Relaxed structures from a DFT study of these cases:
- C on O's site with added H near the interface of amorphous Al2O3 on amorphous InGaZn4O7
- C on O's site near the interface of amorphous Al2O3 on amorphous InGaZn4O7

They can include metastable forms and reference structures, such as a clean host or a free molecule. Learned potentials proposed many of the starting structures, and made any amorphous part.

A periodic cell (Al52CGa11In11O154Zn44, charge +6), relaxed in r2SCAN:
273
Lattice="11 0 0 0 11 0 0 0 25.5228" pbc="T T T"
Al 3.716 1.323 0.016
Zn 3.604 4.339 0.064
Zn 0.659 1.305 0.233
O 5.555 3.855 0.152
O 8.654 7.73 0.227
Al 10.769 4.534 0.363
Zn 2.348 6.927 0.357
Zn 5.184 8.647 0.436
Ga 6.731 0.478 0.534
Zn 10.603 7.849 0.483
O 7.107 9.711 0.618
In 7.645 5.833 0.694
O 3.285 8.797 0.813
Zn 8.692 2.318 1.381
O 3.038 5.566 1.45
O 6.097 7.217 1.49
O 4.005 1.857 1.685
O 10.495 1.556 1.837
O 7.825 3.999 2.045
O 6.953 1.368 2.122
O 0.909 7.602 2.144
In 5.787 3.199 2.212
O 10.902 4.445 2.159
In 7.799 8.472 2.203
Zn 4.488 6.568 2.354
Zn 1.377 5.698 2.558
O 8.773 6.626 2.636
Zn 2.402 8.888 2.614
Zn 10.69 10.904 2.797
Ga 3.119 0.961 3.028
O 1.719 10.694 3.03
O 9.569 9.364 3.102
Zn 0.385 2.771 3.195
O 4.949 4.905 3.231
Zn 10.517 7.672 3.539
In 8.988 4.809 3.627
O 3.847 7.939 3.659
O 7.01 9.642 3.749
O 4.435 0.005 3.912
Zn 6.382 0.685 3.87
O 2.217 2.398 3.859
O 5.547 2.561 4.311
O 1.952 5.474 4.447
Zn 5.27 9.081 4.438
In 3.5 3.902 4.503
O 10.231 3.403 4.728
Zn 5.845 5.803 4.679
Ga 8.698 10.056 4.735
O 10.354 0.207 4.842
O 1.017 8.468 4.902
Zn 1.177 10.437 5.007
O 9.959 6.429 5.121
Zn 2.642 7.277 5.06
O 7.606 5.037 5.27
O 7.723 0.532 5.418
O 6.438 7.42 5.495
Zn 4.253 0.565 5.749
In 0.37 4.899 5.761
Zn 9.472 1.667 5.891
Ga 8.194 6.878 5.936
O 4.668 4.768 5.961
In 6.464 3.322 6.088
O 8.949 8.764 6.098
O 2.431 0.138 6.341
O 5.084 9.777 6.379
In 10.885 8.091 6.603
O 1.729 3.597 6.7
O 5.34 1.6 6.944
O 3.27 7.569 6.875
Zn 1.555 1.683 6.991
Zn 5.277 7.951 7
Zn 6.637 10.988 6.957
O 8.273 2.667 7.134
Zn 3.094 9.543 7.412
O 0.44 6.229 7.506
O 10.746 1.409 7.619
Zn 4.454 5.368 7.757
O 8.485 6.83 7.824
O 1.084 9.137 7.987
O 5.864 4.01 8.222
Zn 4.449 2.471 8.404
Zn 2.11 7.026 8.353
Ga 1.786 3.937 8.516
Zn 0.169 10.765 8.527
Zn 9.775 2.826 8.572
O 5.51 6.838 8.554
Zn 7.176 2.651 8.748
O 7.143 10.412 8.722
Zn 7.035 5.699 8.931
Zn 9.988 5.806 8.902
O 2.609 2.31 8.968
O 2.969 5.225 9.015
In 8.282 8.586 8.965
O 4.186 9.475 9.21
O 0.169 4.086 9.368
O 8.496 4.518 9.353
O 9.58 10.096 9.625
O 5.673 1.782 9.832
Zn 5.405 10.816 9.979
O 8.567 2.078 10.146
Zn 5.407 8.02 10.094
O 1.21 0.072 10.256
Ga 8.205 0.245 10.304
O 2.323 7.421 10.259
O 10.138 7.169 10.361
O 7.28 7.505 10.49
In 2.619 9.532 10.612
In 2.184 1.813 11.042
Zn 3.107 5.432 11.002
Ga 8.305 3.781 11.087
Ga 0.743 7.221 11.212
Zn 10.743 10.19 11.223
O 3.736 0.259 11.346
Ga 5.36 2.843 11.256
Zn 0.127 4.369 11.334
O 6.817 10.585 11.325
O 6.531 4.236 11.402
O 3.679 3.578 11.479
Zn 8.666 7.054 11.837
O 4.373 8.472 11.842
O 0.388 2.562 11.924
O 9.39 5.045 11.898
O 0.882 8.871 12.014
O 9.355 0.176 12.097
O 1.362 5.692 12.174
O 4.533 6.338 12.437
C 4.127 7.548 12.668
Ga 9.973 1.729 12.826
Zn 7.793 10.021 12.828
Zn 6.295 5.422 12.919
Al 4.082 0.711 12.986
O 5.471 1.893 12.986
O 8.446 2.829 13.066
O 2.783 1.799 13.318
O 8.767 8.481 13.369
Zn 4.08 3.446 13.598
O 3.423 7.777 13.741
Zn 10.7 8.767 13.693
Zn 9.17 4.778 13.829
O 7.803 6.173 13.807
Al 1.256 5.57 14.096
Ga 6.985 2.362 14.151
Zn 1.316 2.692 14.163
O 4.125 10.434 14.184
O 2.69 4.485 14.301
O 0.291 7.055 14.333
O 7.07 0.115 14.378
O 10.832 1.452 14.387
O 6.075 4.08 14.369
O 10.927 4.296 14.419
O 1.173 9.917 14.473
Al 2.777 9.313 14.642
O 6.188 8.64 14.831
Al 7.737 7.593 14.911
Al 5.65 10.283 15.068
Al 0.308 0.141 15.411
Zn 4.726 7.503 15.59
Al 8.15 0.211 15.823
O 9.72 10.463 15.771
O 7.807 1.927 15.857
O 9.078 7.878 16.04
Al 5.876 4.728 16.084
O 1.388 5.632 16.075
Al 10.958 6.97 16.083
O 1.585 3.075 16.217
O 4.592 3.25 16.194
Al 2.906 4.348 16.162
O 4.215 5.729 16.215
O 3.193 8.697 16.226
Al 0.084 4.213 16.267
O 6.557 6.651 16.269
O 5.339 0.136 16.619
O 10.017 5.63 16.691
O 1.006 0.458 16.912
O 7.412 4.283 16.965
O 0.385 8.421 17.027
Al 9.655 9.19 17.043
Al 4.908 1.845 17.197
O 9.966 3.192 17.21
O 7.678 10.244 17.221
Al 1.7 1.877 17.535
Al 8.126 2.657 17.465
Al 8.703 5.248 17.725
Al 2.053 8.713 17.666
Al 3.642 6.034 17.928
O 3.381 1.466 17.986
O 3.023 4.439 18.036
Al 6.505 7.159 17.999
Al 6.134 10.308 18.06
O 6.33 2.3 18.223
O 2.575 7.236 18.511
O 5.212 6.17 18.641
O 7.914 6.492 18.694
O 5.837 8.678 18.72
O 9.013 1.641 18.767
O 9.605 9.482 18.784
O 2.36 9.996 18.816
O 1.153 2.76 18.957
Al 10.32 2.978 19.094
O 9.133 4.363 19.234
Al 3.451 0.291 19.314
O 5.243 0.081 19.404
Al 9.291 0.091 19.526
Al 2.541 3.97 19.703
Al 5.902 3.002 19.788
O 1.17 5.252 20.003
O 0.833 8.343 20.119
Al 10.11 8.382 20.078
O 4.095 2.981 20.172
O 6.6 4.564 20.246
Al 8.274 5.508 20.316
Al 2.053 6.932 20.297
O 10.878 0.252 20.37
Al 5.319 5.749 20.364
O 9.507 6.851 20.53
Al 5.067 8.575 20.51
Al 1.343 10.041 20.477
O 3.611 5.498 20.614
O 7.882 10.767 20.555
O 2.595 0.312 20.841
O 10.575 2.992 20.944
O 3.357 8.278 20.924
Al 6.26 0.27 21.032
O 6.1 2.004 21.211
O 5.982 7.166 21.151
Al 0.54 4.41 21.414
O 9.616 9.123 21.62
O 5.409 9.851 21.651
Al 10.866 1.438 21.756
Al 4.472 2.536 21.915
O 2.178 3.765 21.934
O 8.399 5.556 22.135
O 1.879 6.599 22.115
Al 9.121 7.278 22.244
Al 8.523 10.39 22.281
O 1.083 9.967 22.401
O 9.317 1.078 22.518
Al 3.311 5.293 22.503
Al 2.472 0.252 22.632
Al 3.033 8.028 22.731
O 4.118 1.053 22.782
O 4.797 4.07 22.782
O 1.203 1.571 22.947
O 6.931 0.239 22.957
O 10.813 4.797 22.981
O 7.715 7.969 23.017
O 4.297 6.788 23.076
Al 6.059 7.234 23.128
O 10.517 7.465 23.329
O 7.612 3.349 23.417
Al 9.006 4.554 23.416
Al 5.156 10.458 23.426
Al 7.973 1.625 23.543
Al 10.752 9.26 23.457
O 3.37 9.774 23.497
Al 0.889 6.317 23.68
Al 1.725 3.224 23.751
O 9.098 9.906 23.93
Al 6.106 4.216 24.017
O 2.337 5.03 24.053
O 5.837 8.825 24.147
O 6.597 5.883 24.244
O 2.034 7.81 24.224
Al 7.818 8.864 24.612
O 3.139 2.702 24.687
Al 2.223 9.522 25.033
O 5.143 0.355 25.101
O 0.493 3.125 25.104
O 9.146 4.699 25.18
O 0.411 9.48 25.154
O 8.095 1.431 25.264
O 2.273 0.291 25.461
O 0.446 6.102 25.459

A periodic cell (Al52CGa11In11O154Zn44, charge +6), relaxed in HSE06:
273
Lattice="11 0 0 0 11 0 0 0 25.5228" pbc="T T T"
Zn 3.615 4.348 0.021
O 5.559 3.857 0.13
Zn 0.655 1.312 0.17
O 8.649 7.738 0.208
Al 10.796 4.532 0.308
Zn 2.345 6.956 0.336
Zn 10.604 7.851 0.403
Zn 5.176 8.656 0.397
Ga 6.729 0.494 0.505
O 7.117 9.732 0.586
In 7.66 5.846 0.666
O 3.277 8.813 0.777
Zn 8.664 2.364 1.334
O 3.038 5.579 1.405
O 6.079 7.22 1.448
O 3.986 1.85 1.652
O 10.466 1.575 1.763
O 7.781 4.026 2.025
O 6.921 1.391 2.091
O 10.902 4.446 2.091
O 0.88 7.604 2.098
In 5.754 3.212 2.191
In 7.749 8.47 2.159
Zn 4.477 6.574 2.324
Zn 1.356 5.696 2.485
O 8.72 6.626 2.607
Zn 2.359 8.908 2.558
Zn 10.599 10.913 2.688
Ga 3.067 0.97 2.986
O 9.502 9.372 3.028
O 1.657 10.715 2.95
Zn 0.32 2.797 3.143
O 4.901 4.909 3.226
Zn 10.451 7.675 3.457
In 8.878 4.837 3.633
O 3.793 7.943 3.62
O 6.932 9.631 3.688
Zn 6.312 0.692 3.825
O 2.173 2.424 3.789
O 4.375 0.021 3.893
O 5.502 2.573 4.288
In 3.431 3.916 4.45
O 1.882 5.467 4.395
Zn 5.206 9.083 4.436
O 10.219 0.235 4.744
O 10.135 3.438 4.662
Zn 5.737 5.805 4.72
Ga 8.604 10.062 4.653
O 0.942 8.479 4.842
Zn 1.023 10.464 4.884
Zn 2.55 7.261 4.967
O 9.874 6.43 5.077
O 7.515 5.08 5.288
O 7.608 0.486 5.409
O 6.298 7.449 5.505
Zn 4.174 0.604 5.721
In 0.278 4.917 5.689
Zn 9.341 1.639 5.872
Ga 8.071 6.931 5.917
O 4.569 4.72 5.961
O 8.851 8.744 5.961
In 6.366 3.308 6.077
O 2.302 0.224 6.168
O 4.885 9.78 6.41
In 10.743 8.051 6.492
O 1.603 3.635 6.635
O 3.144 7.567 6.813
O 5.275 1.58 6.948
Zn 1.426 1.717 6.932
Zn 5.138 7.969 7.039
Zn 2.762 9.499 7.01
Zn 6.528 10.942 6.958
O 8.136 2.648 7.113
O 0.318 6.226 7.458
O 10.618 1.443 7.563
O 0.91 9.21 7.743
Zn 4.369 5.31 7.773
O 8.408 6.911 7.808
O 5.79 3.953 8.219
Zn 1.98 7.031 8.286
Zn 4.374 2.421 8.428
Ga 1.676 3.966 8.438
Zn 0.036 10.772 8.439
Zn 9.644 2.878 8.519
O 5.468 6.773 8.493
Zn 7.025 2.506 8.729
O 7.084 10.41 8.73
O 2.491 2.301 8.795
Zn 6.988 5.624 8.756
Zn 9.919 5.85 8.919
O 2.849 5.239 8.992
In 8.159 8.572 9.082
O 0.098 4.069 9.35
O 8.442 4.537 9.313
O 9.509 10.091 9.596
O 4.325 9.302 9.724
O 5.53 1.736 9.91
O 1.181 0.016 10.103
O 8.461 2.104 10.113
O 2.049 7.583 10.094
Zn 5.482 10.75 10.07
Zn 5.341 7.744 10.192
Ga 8.224 0.273 10.35
O 10.028 7.161 10.417
O 7.224 7.483 10.586
In 2.553 9.518 10.714
In 2.119 1.771 10.83
Ga 8.201 3.803 11.035
Zn 2.996 5.265 10.983
Zn 10.72 10.178 11.138
Ga 0.663 7.233 11.214
O 3.499 3.393 11.346
Zn 0.102 4.31 11.319
Ga 5.242 2.809 11.371
O 6.89 10.591 11.39
O 6.442 4.203 11.498
O 3.442 0.295 11.598
O 4.229 6.736 11.652
O 9.365 4.947 11.866
Zn 8.624 7.034 11.916
O 0.499 2.524 11.956
O 0.781 8.888 12.023
O 9.406 0.224 12.054
O 1.319 5.684 12.129
Ga 10.037 1.733 12.845
C 4.14 7.177 12.857
Zn 7.879 10.072 12.895
O 5.496 1.869 13.033
O 8.502 2.79 13.107
Zn 6.355 5.366 13.068
Al 4.041 0.759 13.153
O 3.257 8.045 13.18
O 8.822 8.521 13.43
O 4.96 6.718 13.705
Zn 10.768 8.788 13.747
Zn 9.209 4.708 13.81
O 7.934 6.191 13.811
O 3.02 1.815 13.997
Al 1.283 5.558 14.071
Ga 7.079 2.284 14.193
Zn 1.38 2.706 14.159
Zn 4.257 3.301 14.241
O 4.269 10.337 14.165
O 2.79 4.603 14.321
O 0.353 7.049 14.33
O 7.157 0.181 14.433
O 10.908 1.436 14.385
O 10.993 4.278 14.405
O 6.234 4.021 14.501
O 1.283 9.927 14.502
Al 2.872 9.26 14.567
Al 7.879 7.624 14.924
O 6.414 8.72 15.05
Al 5.745 10.302 15.114
Al 0.416 0.157 15.429
Zn 4.905 7.461 15.617
O 9.819 10.462 15.791
Al 8.255 0.224 15.893
O 7.925 1.933 15.913
O 1.385 5.656 16.113
Al 10.986 6.964 16.075
O 9.201 7.898 16.073
O 3.283 8.582 16.124
Al 2.847 4.498 16.223
Al 5.975 4.727 16.197
O 1.618 3.144 16.256
O 4.701 3.239 16.26
Al 0.104 4.215 16.264
O 4.292 5.705 16.327
O 6.658 6.589 16.31
O 10.007 5.616 16.615
O 5.404 0.13 16.655
O 1.028 0.523 16.95
O 0.498 8.398 17.016
O 7.465 4.254 17.098
Al 9.823 9.195 17.062
Al 4.973 1.821 17.25
O 10.01 3.234 17.266
O 7.791 10.359 17.337
Al 1.766 1.927 17.548
Al 8.177 2.634 17.525
Al 2.176 8.657 17.609
Al 8.803 5.204 17.765
O 3.432 1.463 18.002
Al 3.764 6 18.032
Al 6.613 7.139 18.026
O 3.058 4.441 18.078
Al 6.218 10.308 18.088
O 6.389 2.262 18.274
O 2.677 7.224 18.517
O 5.335 6.155 18.702
O 8.023 6.481 18.714
O 5.929 8.664 18.723
O 9.08 1.658 18.811
O 9.696 9.462 18.794
O 2.433 9.952 18.76
O 1.216 2.764 18.995
Al 10.388 2.976 19.124
Al 3.496 0.248 19.283
O 9.247 4.386 19.299
O 5.282 0.055 19.409
Al 9.324 0.075 19.505
Al 2.582 3.964 19.741
Al 5.967 3.002 19.814
O 1.22 5.268 20.002
O 0.892 8.337 20.12
Al 10.173 8.379 20.105
O 4.163 3.001 20.183
O 6.68 4.55 20.282
Al 8.344 5.518 20.334
Al 2.11 6.935 20.287
O 10.914 0.242 20.354
Al 5.396 5.726 20.421
Al 1.379 10.037 20.441
Al 5.128 8.56 20.503
O 7.921 10.75 20.545
O 3.672 5.508 20.605
O 9.565 6.861 20.569
O 2.634 0.284 20.8
O 3.419 8.267 20.913
Al 6.298 0.259 21.027
O 10.629 2.985 20.964
O 6.148 1.991 21.224
O 6.038 7.163 21.175
Al 0.57 4.425 21.397
O 9.669 9.135 21.635
O 5.455 9.839 21.643
Al 10.904 1.421 21.74
Al 4.522 2.532 21.91
O 2.217 3.774 21.894
O 8.424 5.574 22.149
O 1.926 6.6 22.096
Al 9.151 7.282 22.262
Al 8.556 10.394 22.273
O 1.116 9.98 22.377
O 9.351 1.078 22.508
Al 3.344 5.298 22.484
Al 2.506 0.245 22.593
O 4.149 1.042 22.747
Al 3.079 8.023 22.71
O 4.837 4.074 22.765
O 6.964 0.233 22.943
O 1.252 1.571 22.909
O 10.84 4.817 22.956
O 7.746 7.985 23.014
O 4.334 6.782 23.07
Al 6.096 7.239 23.123
O 10.55 7.475 23.329
O 7.643 3.354 23.4
Al 9.038 4.554 23.401
Al 10.777 9.271 23.415
Al 5.178 10.455 23.402
Al 7.995 1.628 23.513
O 3.4 9.772 23.465
Al 0.924 6.321 23.648
Al 1.76 3.221 23.706
O 9.125 9.916 23.922
Al 6.137 4.219 24.007
O 2.362 5.026 24.018
O 5.858 8.827 24.126
O 6.625 5.883 24.239
O 2.062 7.817 24.187
O 3.166 2.702 24.645
Al 7.835 8.886 24.596
O 0.514 3.129 25.04
Al 2.234 9.533 24.982
O 5.147 0.355 25.074
O 0.43 9.487 25.112
O 8.083 1.447 25.235
O 9.162 4.695 25.163
O 2.276 0.299 25.409
O 0.469 6.101 25.417
Al 3.719 1.321 25.502

A periodic cell (Al52CGa11In11O154Zn44, charge +4), relaxed in HSE06:
273
Lattice="11 0 0 0 11 0 0 0 25.5228" pbc="T T T"
Zn 3.557 4.267 0.032
O 5.475 3.729 0.112
Zn 2.442 6.83 0.141
Zn 0.591 1.289 0.153
Al 10.724 4.547 0.279
O 8.635 7.782 0.261
Zn 10.602 7.86 0.435
Zn 5.143 8.668 0.403
Ga 6.674 0.475 0.479
O 7.047 9.711 0.62
In 7.643 5.876 0.666
O 3.224 8.752 0.74
Zn 8.664 2.272 1.347
O 3.025 5.568 1.383
O 6.064 7.24 1.468
O 3.97 1.815 1.646
O 10.469 1.521 1.811
O 7.8 3.966 1.969
O 6.914 1.338 2.084
O 10.878 4.442 2.072
O 0.813 7.609 2.148
In 5.768 3.164 2.171
In 7.76 8.478 2.22
Zn 4.465 6.555 2.318
Zn 1.35 5.724 2.455
Zn 2.345 8.85 2.529
O 8.671 6.582 2.612
Zn 10.65 10.9 2.828
Ga 3.083 0.932 2.987
O 1.694 10.657 3.035
Zn 0.386 2.774 3.122
O 4.934 4.877 3.164
O 9.509 9.352 3.191
In 8.992 4.755 3.515
Zn 10.49 7.683 3.57
O 3.809 7.931 3.616
Zn 6.378 0.674 3.845
O 2.219 2.401 3.788
O 6.986 9.604 3.799
O 4.415 0.003 3.878
O 5.54 2.552 4.277
O 1.943 5.459 4.362
Zn 5.192 9.114 4.378
In 3.498 3.886 4.454
O 10.251 3.441 4.64
Zn 5.866 5.714 4.632
O 10.343 0.225 4.833
Ga 8.686 10.055 4.829
O 0.975 8.433 4.939
Zn 2.619 7.258 5.036
Zn 1.145 10.397 5.017
O 9.919 6.439 5.098
O 7.616 4.863 5.187
O 7.693 0.549 5.403
O 6.559 7.295 5.484
Zn 4.206 0.517 5.721
In 0.401 4.869 5.688
Zn 9.476 1.629 5.947
O 4.651 4.757 5.895
Ga 8.201 6.556 5.925
In 6.448 3.219 6.097
O 2.423 0.057 6.336
O 5.088 9.723 6.348
O 9.041 8.993 6.384
O 1.701 3.52 6.638
In 10.893 8.028 6.654
O 3.322 7.533 6.825
O 5.266 1.554 6.91
Zn 5.323 7.87 6.899
Zn 6.584 0.037 6.958
Zn 1.6 1.609 7.045
O 8.308 2.662 7.151
O 0.521 6.151 7.402
Zn 3.16 9.486 7.423
O 10.79 1.284 7.623
Zn 4.505 5.323 7.727
O 8.628 6.76 7.719
O 1.18 9.031 8.012
O 5.839 3.928 8.113
Zn 2.167 7.019 8.343
Ga 1.781 3.872 8.447
Zn 4.508 2.424 8.469
O 5.543 6.804 8.497
In 8.339 8.773 8.549
Zn 9.852 2.661 8.625
Zn 0.266 10.675 8.624
O 7.173 10.512 8.687
Zn 7.258 2.845 8.841
Zn 10.066 5.694 8.849
O 2.618 2.249 8.91
O 2.954 5.168 8.913
Zn 7.174 5.895 8.983
O 0.186 4.007 9.344
O 4.308 9.505 9.299
O 8.439 4.55 9.429
O 9.627 10.064 9.597
O 5.718 1.838 9.924
Zn 5.529 8.04 10.021
O 8.636 2.107 10.13
O 7.496 7.606 10.136
Zn 5.541 10.864 10.068
O 10.545 7.06 10.162
O 2.658 7.379 10.25
O 1.28 0.016 10.314
Ga 8.343 0.269 10.368
In 2.735 9.537 10.674
Zn 3.113 5.29 10.883
In 2.282 1.755 11.038
Ga 8.343 3.812 11.203
Ga 1.039 7.205 11.157
Zn 10.684 9.947 11.299
Ga 5.387 2.826 11.412
O 3.671 3.486 11.377
Zn 0.202 4.397 11.366
Zn 8.941 7.151 11.409
O 6.96 10.589 11.356
O 3.808 0.218 11.483
O 6.551 4.237 11.524
O 9.479 5.149 11.836
O 0.557 2.599 11.948
O 9.474 0.278 12.037
O 5.152 8.151 12.042
O 1.152 8.836 11.975
O 1.545 5.689 12.142
O 9.339 8.673 12.542
Ga 10.082 1.786 12.824
O 8.496 2.784 12.905
C 5.62 7.434 12.927
Zn 7.965 10 12.871
Zn 6.45 5.582 12.956
O 5.595 1.828 13.113
Al 4.173 0.612 13.15
O 2.944 1.765 13.521
Zn 10.859 8.662 13.673
Zn 9.666 5.47 13.796
O 8.023 6.378 13.829
Zn 1.387 2.834 14.023
Zn 4.234 3.242 14.049
O 2.861 7.501 13.995
Ga 7.131 2.581 14.116
Al 1.822 6.006 14.066
O 5.846 7.999 14.151
O 4.12 10.195 14.206
O 2.804 4.492 14.289
O 0.165 6.869 14.308
O 10.922 1.466 14.374
O 6.16 4.17 14.379
O 10.894 4.171 14.386
O 1.085 9.882 14.546
Al 2.657 9.159 14.639
O 7.11 10.353 14.61
Al 7.482 7.368 15.153
Al 5.524 9.91 15.308
Al 0.241 0.161 15.44
Zn 4.25 7.282 15.393
O 7.722 1.801 15.708
Al 8.019 0.072 15.938
O 9.667 10.46 15.883
O 1.694 5.846 16.005
O 4.556 3.195 16.107
Al 10.86 3.923 16.108
Al 5.912 4.699 16.116
Al 0.202 6.753 16.105
O 8.831 7.952 16.062
O 1.513 3.157 16.246
Al 2.851 4.383 16.184
O 4.258 5.635 16.299
O 6.575 6.39 16.27
O 3.148 8.768 16.292
O 5.312 0.201 16.556
O 6.025 8.796 16.629
O 10.103 5.516 16.661
O 0.927 0.506 16.935
O 7.451 4.166 16.927
O 0.388 8.286 16.971
Al 9.765 9.059 16.987
Al 4.842 1.799 17.166
O 9.859 2.987 17.163
Al 8.025 2.53 17.427
Al 1.619 1.927 17.539
Al 8.645 5.28 17.64
Al 2.027 8.696 17.672
O 7.7 10.806 17.67
Al 6.423 7.382 17.872
O 3.293 1.488 17.956
Al 3.612 6.044 17.957
Al 6.038 10.17 17.975
O 3.02 4.434 18.058
O 6.21 2.359 18.173
O 2.497 7.22 18.524
O 7.803 6.51 18.581
O 5.145 6.387 18.654
O 9.561 9.413 18.694
O 2.242 9.999 18.798
O 8.845 1.791 18.917
O 1.071 2.804 18.962
Al 10.217 2.994 19.089
O 6.006 8.737 19.068
Al 8.972 0.064 19.236
O 9.185 4.484 19.158
O 5.127 0.085 19.309
Al 3.36 0.286 19.259
Al 5.824 3.013 19.748
Al 2.494 3.979 19.705
O 1.144 5.275 20.007
O 0.757 8.361 20.133
Al 10.029 8.442 20.076
O 4.023 2.976 20.168
O 6.54 4.58 20.157
Al 8.218 5.56 20.205
O 10.697 0.226 20.256
Al 5.297 5.798 20.313
Al 1.997 6.958 20.293
Al 1.19 10.106 20.401
O 9.377 6.926 20.484
O 7.799 10.751 20.541
O 3.606 5.482 20.616
Al 5.088 8.544 20.583
O 2.481 0.342 20.779
Al 6.155 0.251 20.874
O 10.499 3.007 20.933
O 3.353 8.24 20.924
O 6.024 1.98 21.156
O 5.934 7.111 21.276
Al 0.485 4.402 21.377
O 9.521 9.125 21.64
O 5.331 9.899 21.647
Al 10.765 1.406 21.651
Al 4.42 2.522 21.882
O 2.119 3.771 21.917
O 8.362 5.53 22.052
O 1.845 6.591 22.094
Al 9.036 7.271 22.211
Al 8.451 10.45 22.228
O 0.972 10.018 22.343
O 9.256 1.096 22.502
Al 3.27 5.282 22.48
Al 2.381 0.258 22.562
Al 2.997 8.022 22.7
O 4.019 1.062 22.761
O 4.74 4.033 22.791
O 1.109 1.574 22.879
O 10.771 4.808 22.947
O 6.869 0.258 22.969
O 4.221 6.774 23.149
O 7.677 7.862 23.112
Al 5.999 7.191 23.171
Al 8.954 4.556 23.349
O 10.453 7.463 23.277
O 7.566 3.349 23.401
Al 10.655 9.27 23.38
Al 5.104 10.488 23.379
Al 7.913 1.624 23.514
O 3.288 9.784 23.453
Al 0.814 6.323 23.616
Al 1.639 3.208 23.69
O 9.011 9.922 23.893
Al 6.054 4.172 24.015
O 2.29 5.024 24.036
O 5.783 8.836 24.115
O 1.945 7.832 24.155
O 6.512 5.834 24.297
Al 7.774 8.871 24.605
O 3.004 2.66 24.683
O 0.395 3.112 25.037
Al 2.15 9.517 24.975
O 5.078 0.343 25.072
O 9.105 4.754 25.111
O 0.34 9.497 25.081
O 8.041 1.431 25.235
O 0.425 6.112 25.414
O 2.211 0.26 25.483
Al 3.647 1.296 25.502
